Within binary-encounter-Bethe (BEB) theory on G0W0 levels//ωB97X-D3(BJ), gaseous Ge(vinyl)2 (name: divinylgermanium) (remark: not checked against measurements) is found to have a total electron-impact ionization cross section at 10 eV of 0.394 Å², a total electron-impact ionization cross section at 12 eV of 1.51 Å², a total electron-impact ionization cross section at 15 eV of 3.42 Å², a total electron-impact ionization cross section at 20 eV of 6.73 Å², a total electron-impact ionization cross section at 30 eV of 11.2 Å² and a total electron-impact ionization cross section at 50 eV of 14.4 Å². gaseous TeO(OH) (name: hydroxooxotellurium) was studied in binary-encounter-Bethe (BEB) theory on G0W0 levels//ωB97X-D3(BJ) (remark: not checked against measurements), where its total electron-impact ionization cross section at 10 eV equals 0.113 Å², its total electron-impact ionization cross section at 12 eV equals 0.415 Å², its total electron-impact ionization cross section at 15 eV equals 1.37 Å², its total electron-impact ionization cross section at 20 eV equals 3.11 Å², its total electron-impact ionization cross section at 30 eV equals 5.58 Å² and its total electron-impact ionization cross section at 50 eV equals 7.69 Å². Within binary-encounter-Bethe (BEB) theory on G0W0 levels//ωB97X-D3(BJ), gaseous AlCl2(NiPr2) (name: dichloro(diisopropylamido)aluminium) (remark: not checked against measurements) is found to have a total electron-impact ionization cross section at 10 eV of 0.177 Å², a total electron-impact ionization cross section at 12 eV of 0.582 Å², a total electron-impact ionization cross section at 15 eV of 3.54 Å², a total electron-impact ionization cross section at 20 eV of 10.4 Å², a total electron-impact ionization cross section at 30 eV of 20.1 Å² and a total electron-impact ionization cross section at 50 eV of 27.7 Å². gaseous SiMeF2 (name: difluoro(methyl)silicon) was studied in binary-encounter-Bethe (BEB) theory on G0W0 levels//ωB97X-D3(BJ) (remark: not checked against measurements), where its total electron-impact ionization cross section at 10 eV equals 0.0636 Å², its total electron-impact ionization cross section at 12 eV equals 0.233 Å², its total electron-impact ionization cross section at 15 eV equals 0.548 Å², its total electron-impact ionization cross section at 20 eV equals 1.97 Å², its total electron-impact ionization cross section at 30 eV equals 4.53 Å² and its total electron-impact ionization cross section at 50 eV equals 6.94 Å². Within binary-encounter-Bethe (BEB) theory on G0W0 levels//ωB97X-D3(BJ), gaseous MoCl(OH) (name: chloro(hydroxo)molybdenum) (remark: not checked against measurements) is found to have a total electron-impact ionization cross section at 10 eV of 0.290 Å², a total electron-impact ionization cross section at 12 eV of 0.911 Å², a total electron-impact ionization cross section at 15 eV of 2.68 Å², a total electron-impact ionization cross section at 20 eV of 5.30 Å², a total electron-impact ionization cross section at 30 eV of 8.55 Å² and a total electron-impact ionization cross section at 50 eV of 11.0 Å². Within binary-encounter-Bethe (BEB) theory on G0W0 levels//ωB97X-D3(BJ), gaseous GeCl3 (name: trichlorogermyl radical) (remark: not checked against measurements) is found to have a total electron-impact ionization cross section at 10 eV of 0.0110 Å², a total electron-impact ionization cross section at 12 eV of 0.185 Å², a total electron-impact ionization cross section at 15 eV of 1.87 Å², a total electron-impact ionization cross section at 20 eV of 5.28 Å², a total electron-impact ionization cross section at 30 eV of 9.68 Å² and a total electron-impact ionization cross section at 50 eV of 12.9 Å². Within binary-encounter-Bethe (BEB) theory on G0W0 levels//ωB97X-D3(BJ), gaseous RuF(CO)2 (name: dicarbonylfluororuthenium) (remark: not checked against measurements) is found to have a total electron-impact ionization cross section at 10 eV of 0.00943 Å², a total electron-impact ionization cross section at 12 eV of 0.482 Å², a total electron-impact ionization cross section at 15 eV of 1.45 Å², a total electron-impact ionization cross section at 20 eV of 3.68 Å², a total electron-impact ionization cross section at 30 eV of 7.50 Å² and a total electron-impact ionization cross section at 50 eV of 11.0 Å². gaseous AuMe(PMe3) (name: methyl(trimethylphosphine)gold) was studied in binary-encounter-Bethe (BEB) theory on G0W0 levels//ωB97X-D3(BJ) (remark: not checked against measurements), where its total electron-impact ionization cross section at 10 eV equals 0.561 Å², its total electron-impact ionization cross section at 12 eV equals 1.99 Å², its total electron-impact ionization cross section at 15 eV equals 4.86 Å², its total electron-impact ionization cross section at 20 eV equals 10.4 Å², its total electron-impact ionization cross section at 30 eV equals 18.0 Å² and its total electron-impact ionization cross section at 50 eV equals 23.6 Å². gaseous Sn(vinyl)4 (name: tetravinyltin) was studied in binary-encounter-Bethe (BEB) theory on G0W0 levels//ωB97X-D3(BJ) (remark: not checked against measurements), where its total electron-impact ionization cross section at 10 eV equals 0.0711 Å², its total electron-impact ionization cross section at 12 eV equals 1.71 Å², its total electron-impact ionization cross section at 15 eV equals 4.78 Å², its total electron-impact ionization cross section at 20 eV equals 10.5 Å², its total electron-impact ionization cross section at 30 eV equals 18.7 Å² and its total electron-impact ionization cross section at 50 eV equals 24.6 Å². Within binary-encounter-Bethe (BEB) theory on G0W0 levels//ωB97X-D3(BJ), gaseous PFCl (name: chlorofluorophosphorus) (remark: not checked against measurements) is found to have a total electron-impact ionization cross section at 10 eV of 0.0875 Å², a total electron-impact ionization cross section at 12 eV of 0.275 Å², a total electron-impact ionization cross section at 15 eV of 1.05 Å², a total electron-impact ionization cross section at 20 eV of 2.64 Å², a total electron-impact ionization cross section at 30 eV of 5.05 Å² and a total electron-impact ionization cross section at 50 eV of 7.08 Å². gaseous InMe2(tBu) (name: (tert-butyl)dimethylindium) was studied in binary-encounter-Bethe (BEB) theory on G0W0 levels//ωB97X-D3(BJ) (remark: not checked against measurements), where its total electron-impact ionization cross section at 10 eV equals 0.488 Å², its total electron-impact ionization cross section at 12 eV equals 1.27 Å², its total electron-impact ionization cross section at 15 eV equals 3.71 Å², its total electron-impact ionization cross section at 20 eV equals 9.07 Å², its total electron-impact ionization cross section at 30 eV equals 16.6 Å² and its total electron-impact ionization cross section at 50 eV equals 22.5 Å². gaseous MoCl3(NH2) (name: amidotrichloromolybdenum) was studied in binary-encounter-Bethe (BEB) theory on G0W0 levels//ωB97X-D3(BJ) (remark: not checked against measurements), where its total electron-impact ionization cross section at 10 eV equals 0.166 Å², its total electron-impact ionization cross section at 12 eV equals 0.607 Å², its total electron-impact ionization cross section at 15 eV equals 3.10 Å², its total electron-impact ionization cross section at 20 eV equals 7.55 Å², its total electron-impact ionization cross section at 30 eV equals 13.2 Å² and its total electron-impact ionization cross section at 50 eV equals 17.6 Å².